Simulation summary

SrCuO2 (space group Cmcm), In substituting for Sr, 1 in 8 by DFT-r2SCAN -> lattice constant a 3.569 Å, lattice constant b 15.95 Å, lattice constant c 3.951 Å, mean distance from the doped site to its 7 nearest neighbours 2.436 Å, change in volume per atom -1.465 %
Ti2Mo2C3 (space group R-3m), N substituting for C (next to 6 Ti), 1 in 12 by DFT-r2SCAN -> lattice constant a 3.006 Å, lattice constant c 29.51 Å, mean distance from the doped site to its 6 nearest neighbours 2.145 Å, change in volume per atom -0.559 %
tin(II) telluride (SnTe) (space group No. 62), Se substituting for Te, dopant: Se, 12.5% by r2SCAN+rVV10 -> lattice constant a 12.13 Å, lattice constant b 4.384 Å, lattice constant c 4.764 Å, mean distance from the doped site to its 3 nearest neighbours 2.770 Å, change in volume per atom -1.776 %
tricopper silicide (Cu3Si) (space group No. 194) by DFT-r2SCAN -> lattice constant a 5.139 Å, lattice constant c 4.077 Å, density 7.792 g/cm³, mean distance to the nearest neighbour 2.514 Å, shortest distance between two atoms 2.514 Å
BaMgAu (space group No. 129) by DFT-r2SCAN -> lattice constant a 4.463 Å, lattice constant c 9.254 Å, density 6.462 g/cm³, mean distance to the nearest neighbour 3.009 Å, shortest distance between two atoms 2.798 Å
Pt2Cu2Al (space group No. 166), Fe substituting for Pt, 1 in every 14 substituted by DFT-r2SCAN -> lattice constant a 2.723 Å, lattice constant c 32.05 Å, mean distance from the doped site to its 12 nearest neighbours 2.719 Å, change in volume per atom -0.457 %
RuAgF6 (space group No. 163), O substituting for F, dopant: O, 2.78% by DFT-PBEsol -> lattice constant a 5.245 Å, lattice constant c 9.951 Å, mean distance from the doped site to its nearest neighbour 1.740 Å, change in volume per atom -1.718 %
GdNiGa4 (space group No. 11) by DFT-PBEsol -> lattice constant a 4.068 Å, lattice constant b 6.462 Å, lattice constant c 7.856 Å
Cd2Zn3Se2Te3 (space group No. 8), Cl substituting for Se (next to 3 Cd and 1 Zn), dopant: Cl, 25% by DFT-r2SCAN -> lattice constant a 14.29 Å, lattice constant b 4.358 Å, lattice constant c 10.67 Å, mean distance from the doped site to its 4 nearest neighbours 2.727 Å, change in volume per atom 1.669 %
tetragonal SrHfO3 (space group I4/mcm), Pt substituting for Hf, 25% Pt by DFT-HSE06 -> lattice constant a 5.691 Å, lattice constant c 8.192 Å
Pb6S5 (space group No. 12) by DFT-PBEsol -> lattice constant a 7.080 Å, lattice constant b 12.29 Å, lattice constant c 7.160 Å, density 7.928 g/cm³, mean distance to the nearest neighbour 2.910 Å, β of the conventional cell 109.3 °
HfNbAu (space group No. 129) by DFT-r2SCAN -> lattice constant a 3.448 Å, lattice constant c 9.473 Å